Computed values

HSE06 gives NaLiZnSe2 in C2/m, no. 12 a calculated band gap E_g of 2.76 eV. HSE06 gives the (1 0 0) surface plane of Cu2NiAsS4 in I-42m, no. 121 (5.2 Å film) a calculated band gap E_g of 0.00 eV. BEEF-vdW predicts that the (1 1 0) surface plane of Au3Ag2 in P4/m, no. 83 (18.0 Å film) has a calculated band gap E_g of 0.00 eV. HSE06 predicts that Cd3HgMg2O6 in P1, no. 1 has a calculated band gap E_g of 1.83 eV. HISS+SOC predicts that the (001) surface of InSnI3 in C2/m (11.6 Å film) has a calculated band gap E_g of 2.28 eV. LDA (VWN) gives a film with its surfaces parallel to the (100) planes of Ce2Pd2Cd (about 12 Å thick) a calculated band gap E_g of 0.00 eV. HSE06 gives Mn2Fe4GeGa in Amm2, no. 38 a calculated band gap E_g of 0.00 eV. HSE06 predicts that the (010) surface of Sr2HfBiO6 in P21/c (8.9 Å film) (remark: doubtful: a missing or small moment may come from starting with too little spin, or none) has a calculated band gap E_g of 0.00 eV. HSE06 gives the (1 0 0) surface plane of BaPdO3 in C2/m, no. 12 (4.9 Å film) a calculated band gap E_g of 2.90 eV. LDA predicts that the (1 0 0) surface plane of YNiGe2 in Cmcm, no. 63 (10.1 Å film) has a calculated band gap E_g of 0.00 eV. HSE06 gives a film with its surfaces parallel to the (110) planes of CaLaCuGa (about 10 Å thick, with Mg for the outermost Ca) a calculated band gap E_g of 0.00 eV. r2SCAN gives the (100) surface of Cs2NiH4 in I4/mmm (6.1 Å film) a calculated band gap E_g of 1.73 eV. HISS predicts that the (100) surface of Pd3Cu7 in C2/m (19.3 Å film) has a calculated band gap E_g of 0.00 eV. r2SCAN predicts that the (1 0 0) surface plane of Rb2GeClBr3 in Immm, no. 71 (10.3 Å film) has a calculated band gap E_g of 1.73 eV. PBEsol predicts that the (100) surface of Zr2WGe2 in P4/mbm (6.8 Å film) has a calculated band gap E_g of 0.00 eV. HSE06 predicts that the (1 0 0) surface plane of W2RuNi in I4/mmm, no. 139 (5.7 Å film) has a calculated band gap E_g of 0.00 eV.